Computed values

[PBEsol+U] orthorhombic NiSbO2 [C2221, No. 20], (110) slab, 8.8 Å film (remark: doubtful: it includes the strain energy of another functional's geometry): specific surface energy = 0.33 J m⁻²
[HSE] monoclinic Pd5Au intermetallic [C2/m, No. 12], (010) slab, 4.1 Å film (remark: doubtful: it includes the strain energy of another functional's geometry): specific surface energy = 1.48 J m⁻²
[r2SCAN+SOC] Rb2NaP [P63/mmc], (10-10) surface, 9.1 Å film (remark: doubtful: it includes the strain energy of another functional's geometry): specific surface energy = 0.37 J m⁻²
[rVV10] Mg5Se4Te [I-4m2], (100) surface, 6.4 Å film: specific surface energy = 0.57 J m⁻²
[SOGGA] monoclinic Ba3Pd3Cu intermetallic [C2/m, No. 12], (001) slab, 14.9 Å film (remark: doubtful: it includes the strain energy of another functional's geometry): specific surface energy = 0.67 J m⁻²
[r²SCAN] orthorhombic CaVO3 [Pnma], (100) surface, 5.3 Å film: specific surface energy = 1.14 J m⁻²
[HSE] ZrAg2 [I4/mmm], (100) surface, 3.5 Å film (remark: doubtful: it includes the strain energy of another functional's geometry): specific surface energy = 1.58 J m⁻²
[vdW-DF-cx] InP [P42/mnm], (100) surface, 17.9 Å film (remark: doubtful: it includes the strain energy of another functional's geometry): specific surface energy = 0.53 J m⁻²; vs measured: InP (F-43m): surface energy 0.86 J/m² (single crystal, (110) face, indentation bend fracture)
[GGA-PBEsol] K2HgTe2 [C2/m], (010) surface, 14.1 Å film: specific surface energy = 0.13 J m⁻²
[r²SCAN] orthorhombic HfCoAs (hafnium cobalt arsenide) [Pnma, No. 62], (010) slab, 9.4 Å film: specific surface energy = 2.18 J m⁻²
[GGA-PBEsol] tetragonal Nb3Au2 intermetallic [I4/mmm, No. 139], (110) slab, 9.5 Å film: specific surface energy = 1.92 J m⁻²
[DFT-LDA] In5P3As2 [R-3m], (11-20) surface, 7.8 Å film (remark: doubtful: it includes the strain energy of another functional's geometry): specific surface energy = 0.74 J m⁻²
[GGA-PBEsol] hexagonal CoNi intermetallic [P-6m2, No. 187], (11-20) slab, 6.1 Å film: specific surface energy = 2.93 J m⁻²
[r2SCAN+D3(BJ)] rhombohedral Hf2ZrNbN4 (hafnium zirconium niobium nitride) [R-3m, No. 166], (11-20) slab, 7.9 Å film: specific surface energy = 3.18 J m⁻²
[r²SCAN] VTi3C3N [R3m], (11-20) surface, 4.5 Å film: specific surface energy = 3.65 J m⁻²
[HSE] tetragonal ordered Sr0.8Ca0.2S [I4/mmm, No. 139], (100) slab, 6.3 Å film: specific surface energy = 0.94 J m⁻²